Simulation summary

## Na4Y3ScO8 (space group R-3m)
DFT-r2SCAN results
Bader volume averaged over Na sites: 8.4 Å^3
Bader volume averaged over Y sites: 12.3 Å^3
Bader volume averaged over Sc sites: 8.8 Å^3
Bader volume averaged over O sites: 16.6 Å^3

## ScIrCuSi2 (space group I-4m2)
DFT-r2SCAN results
bulk elastic modulus: 160 GPa

## Ba3InAs3 (space group Cmce)
r²SCAN+rVV10 results
d_NN(In–As): 2.66 angstrom
d_NN(Ba–As): 3.28 angstrom

## LaYTe3 (space group Cmcm)
r²SCAN+rVV10 results
per-atom electron population of the occupied La(5d) states: 1.9
per-atom electron population of the occupied La(4f) states: 0.2
centre of gravity of the occupied La 4f states with respect to the top of the valence band: -1.70 eV
per-atom electron population of the occupied Y(4d) states: 1.9
per-atom electron population of the occupied Te(5s) states: 1.7
centre of gravity of the occupied Te 5s states with respect to the top of the valence band: -10.76 eV

## Ba2AgPuO6 (space group C2/m)
DFT-r2SCAN results
ΔE_f: -2.50 eV per atom

## YPdP (space group P63/mmc)
DFT-r2SCAN results
ε_1 at 633 nm: 9.1
imaginary part of the dielectric constant at a wavelength of 633 nm: 19

## BaPoO3 (space group P21/m)
DFT-r2SCAN results
volume: 19.2 A^3/atom

## SrZn2Ti2O7 (space group Imm2)
DFT-r2SCAN results
Bader volume averaged over Sr sites: 16.3 Å^3
Bader volume averaged over Zn sites: 9.8 Å^3
Bader volume averaged over Ti sites: 7.4 Å^3
Bader volume averaged over O sites: 13.6 Å^3

## Ag6GeO4(SeO4) (space group I41/amd)
DFT-HSE06 results
calculated minimum direct band gap: 0.72 eV
calculated band gap including spin-orbit coupling: 0.72 eV
calculated smallest direct gap including spin–orbit coupling (SOC): 0.72 eV

## C2H6O6Sr (space group P212121)
r²SCAN+rVV10 results
electron mass parallel to the b-axis: 5.8 m0
electron effective mass along the a axis: 7.7 m0
m_e*[001]: 8.6 m0

## LiAc2FeO6 (space group Fm-3m)
r²SCAN+U results
Fe spin moment magnitude (with SOC): 2.66 Bohr magnetons

## Cs2ZrBi2 (space group Ibam)
r²SCAN+rVV10 results
VB1–VB2 splitting: 0.69 eV

## C9H14N4O3 (space group Pc)
r²SCAN+rVV10 results
d_NN(C–H): 1.08 angstrom
d_NN(C–O): 1.22 angstrom
minimum N–N interatomic distance: 1.30 angstrom
d_NN(C–N): 1.34 angstrom

## La2CuTi3O10 (space group I-4m2)
DFT-r2SCAN results
ΔE_f: -3.17 eV per atom

## Ba3MnS5 (space group I4/mcm)
r²SCAN+rVV10 results
ΔE_f: -1.88 eV per atom

## C12H10CuN2O8 (space group P-1)
r²SCAN+rVV10 results
average N Bader charge: -1.33 e
average H Bader charge: 0.43 e
average Cu Bader charge: 1.22 e
average C Bader charge: 0.58 e
average O Bader charge: -1.23 e

## Hf4CoGa (space group P4/mcc)
DFT-r2SCAN results
calculated band gap including spin-orbit coupling: 0.00 eV

## K4PaPu3Te8 (space group R-3m)
r²SCAN+rVV10 results
DOS at E_F: 0.71 per eV per atom

## KAg2MnCl8 (space group P-1)
r²SCAN+U+rVV10 results
Bader volume averaged over K sites: 21.9 Å^3
Bader volume averaged over Ag sites: 19.2 Å^3
Bader volume averaged over Mn sites: 9.4 Å^3
Bader volume averaged over Cl sites: 27.7 Å^3

## TaV4B6 (space group Cmmm)
DFT-r2SCAN results
ΔE_f: -0.87 eV per atom

## CoNi2Rh (space group I4/mmm)
DFT-r2SCAN results
volume-normalised absorption cross-section of a small spherical particle in water over 400–700 nm: 10 μm²/μm³
volume-normalised absorption cross-section of a small spherical particle in water over 700–1350 nm: 3.4 μm²/μm³

## RhIrBr6 (space group C2)
r²SCAN+rVV10 shifted to the HSE06 gap results
calculated absorption onset relative to the band gap: 0.14 eV
photon energy hν at the 10 per micron onset of direct absorption: 2.66 eV
linear absorption coefficient (direct transitions, 589 nm): 0.00 per μm
ideal solar cell efficiency η (thickness L = 0.5 μm, direct absorption): 12.4 %

## CoMn4O8 (space group C2/m)
r²SCAN+U results
single-crystal elastic constant C11: 290 GPa
single-crystal elastic constant C12: 86.7 GPa
single-crystal elastic constant C13: 44.4 GPa
single-crystal elastic constant C22: 326 GPa
single-crystal elastic constant C23: 62.7 GPa
single-crystal elastic constant C33: 116 GPa

## Ni3Ti-type TiPd3
DFT-r2SCAN results
single-crystal elastic constant C11: 333 GPa
single-crystal elastic constant C12: 138 GPa
single-crystal elastic constant C13: 124 GPa
single-crystal elastic constant C33: 345 GPa
single-crystal elastic constant C44: 72.9 GPa